Simulation summary

Crystal & Case & Functional & Remark & Result \\
\hline
clean TiN(100) surface & reaction Mo(CO)6 → Mo(CO)5* + CO* at a full inhibitor layer of pyridine (bound by pyridine → C5H4N* + ½ H2; 4.5 per nm²), less one molecule per cell,, surface cell area 1.78 nm², p = 10 Pa & transition-state theory on optB88-vdW//r2SCAN+rVV10 & not checked against measurements; with estimated vibrations & log10 of the backward rate constant (s⁻¹) at 250 °C 5.9 \\
bare tungsten(110) & reaction [C8H18O3P]* + MoCl5 → Cl* + [C8H18O3P]MoCl4* at a full inhibitor layer of octylphosphonic acid (bound by OctPO3H2 → PC8H18O3* + ½ H2; 5.4 per nm²), less one molecule per cell,, surface cell area 1.48 nm², p = 10 Pa & transition-state theory on rev-vdW-DF2//r2SCAN+rVV10 & not checked against measurements; from a constrained structure, not a true saddle; the reference layer relaxed to a lower form; with estimated vibrations & log10 of the backward rate constant (s⁻¹) at 400 °C 9.9 \\
bare Mo(110) & reaction C3H7Si* → C3H7* + Si* at a full inhibitor layer of trichloro(propyl)silane (bound by Si(nPr)Cl3 → SiC3H7* + 3 Cl*; 2.0 per nm²), 1.54 nm² cell & transition-state theory on rev-vdW-DF2//r2SCAN+rVV10 & r2SCAN+rVV10 missed its lab check on layers' densities and losses; other bonds change too; the products may lie far above their lowest places; with estimated vibrations & log10 of the backward rate constant (s⁻¹) at 250 °C 8.3 \\
amorphous HfO$_{2}$ film surface with an areal OH density of 6.7/nm² & reaction Hf(NEtMe)4 → HfC12H32N4(H)* (in which the surface's O-H bond parts, with what it took from the surface in brackets; Hf(NEtMe)4 = tetrakis(ethylmethylamido)hafnium) at a full inhibitor layer of butanethiol (bound by BuSH + OH* → C4H9S* + H2O; 3.3 per nm²), surface cell area 1.19 nm², p = 10 Pa & transition-state theory on ωB97M-V//r2SCAN+rVV10 & not checked against measurements; from a constrained structure, not a true saddle; one patch of a glass that a learned potential made; the top may be a constrained point on the way into the layer; with estimated vibrations & log10 of the backward rate constant (s⁻¹) at 250 °C 0.6 \\
Cl-terminated Si(100)-(2×1), one Cl per surface dimer atom & reaction Ru(PhEt)(Et-chd) → Ru(PhEt)* + Et-chd (Ru(PhEt)(Et-chd) = (1-ethyl-1,4-cyclohexadiene)(ethylbenzene)ruthenium), surface cell area 1.18 nm², p = 10 Pa & transition-state theory on HSE06-D3(BJ)//r2SCAN+rVV10 & r2SCAN+rVV10 missed its lab check on sticking probabilities; a lower path may exist; a spin crossing wasn't calculated; crowded by its periodic images; its electronic state is in doubt & log10 of the backward rate constant (s⁻¹) at 250 °C 6.9; log10 of the reaction probability at 250 °C -14.5 \\
amorphous Si$_{2}$N$_{2}$O with surface coverages of 1.7 nm⁻² for NH$_{2}$, 3.4 nm⁻² for OH and 3.4 nm⁻² for NH & reaction N-H* + MoCl5 → N-MoCl4* + HCl, surface cell area 1.18 nm², p = 10 Pa & transition-state theory on r2SCAN+rVV10 & this method missed its lab check on sticking probabilities; its edge-sharing tetrahedra may be unusually reactive; one patch of a glass that a learned potential made; the adsorbed by-product has given its proton to another atom; the slab has a lower form; with estimated vibrations & log10 of the backward rate constant (s⁻¹) at 250 °C 2.4 \\
bare platinum(111) & reaction C4H9S* → C4H9* + S* at a full inhibitor layer of butanethiol (bound by BuSH → C4H9S* + ½ H2; 5.4 per nm²), slab cell with a surface area of 1.67 nm² & transition-state theory on optB88-vdW//r2SCAN+rVV10 & r2SCAN+rVV10 missed its lab check on layers' densities and losses; the products may lie far above their lowest places; the reference surface relaxed to a lower form; with estimated vibrations & log10 of the backward rate constant (s⁻¹) at 250 °C 6.6 \\
amorphous Al$_{2}$O$_{3}$ film surface with an areal OH density of 7.2/nm² & reaction WF6 → WF5* + F* at a full inhibitor layer of bis(dimethylamino)dimethylsilane (bound by SiMe2(NMe2)2 + H* → SiC4H12N* + C2H7N; 1.8 per nm²), surface cell area 1.11 nm², p = 10 Pa & transition-state theory on rev-vdW-DF2//r2SCAN+rVV10 & not checked against measurements; a product has no bond to the surface, and might desorb; a surface atom is drawn up, over an unknown barrier; from a constrained structure, not a true saddle; one patch of a glass that a learned potential made; other bonds change too; the slab has a lower form; the top may be a constrained point on the way into the layer; with estimated vibrations & log10 of the backward rate constant (s⁻¹) at 400 °C -2.2 \\